Computed values

Crystal  Space group  System  Method  Result
Al  Fm-3m  Cu_Al + B_i defect complex, 108-site supercell, 4.41 Å apart, sharing 1 host neighbour, B beside 6 Al  r2SCAN  closest B-Al contact 2.12 angstrom
CuAl2  I4/mcm  B trapped at a vacancy of Al, B next to 4 Al and 4 Cu  r2SCAN  closest B-Al contact 2.20 angstrom; closest B-Cu contact 2.37 angstrom; B offset from the closest perfect-lattice Al position (a vacancy) 1.25 angstrom
Al3Sc  Pm-3m  B in an interstitial position, most stable site, B next to 4 Al and 2 Sc  r2SCAN  closest B-Al contact 2.07 angstrom; closest B-Sc contact 2.22 angstrom; separation of the boron atom from the closest ideal B-neighboring aluminum lattice site 2.04 angstrom